First-principles data

According to r2SCAN+rVV10, the band of the bend of OH bonded to Si (mixed with the Si-O stretch of OH bonded to Si; motion of the slab's own bonds; the higher in wavenumber of 2 such; 2 modes per cell) at the reacting site before the step O-H* + O-SiCl3* → (O)2SiCl2* + HCl (earlier: SiCl4 binds at O-H and loses Cl as HCl) on amorphous SiO2 with 4.1 OH/nm² (computational cell 1.5 nm² in area) (remark: one small patch, and a learned potential made the glass) has a portion of the band attributable to the stated motion of 46 %.
At the r2SCAN+rVV10 level, the band of the torsion of CH3 bonded to N (mixed with the torsion of CH3 bonded to C; Hf-N stretch of N bonded to two C and Hf; one mode per cell) at the reacting site after the step Si-H* + Hf(NEtMe)4 → Si-Hf(NEtMe)3* + HNEtMe on hydrogen-terminated silicon (111) with one hydrogen atom on every surface atom (computational cell 1.2 nm² in area) (remark: the product may have lower forms) shows a portion of the band attributable to the stated motion of 40 %.
At the r2SCAN+rVV10 level, the band of the umbrella of CH3 bonded to C (mixed with the wag of CH2 bonded to C and N; 4 modes per cell) at the reacting site after the step N-H* + Hf(NEtMe)4 → N-Hf(NEtMe)3* + HNEtMe on β-Si3N4(0001) with NH2 and NH coverages of 6.0 and 6.0 nm⁻² (computational cell 1.5 nm² in area) (remark: the product may have lower forms) shows a portion of the band attributable to the stated motion of 56 %.
According to r2SCAN+rVV10, the band of the rock of CH3 bonded to N (mixed with the antisymmetric N-C stretch of CH3 bonded to N; skeletal bend at Hf bonded to N and six O; the 3rd highest in wavenumber of 3 such; one mode per cell) at the reacting site after the step SiMe3(NMe2) → SiMe3* + NMe2* on clean (-111) facet of m-HfO2 (computational cell 1.3 nm² in area) (remark: the product may have lower forms) has a portion of the band attributable to the stated motion of 53 %.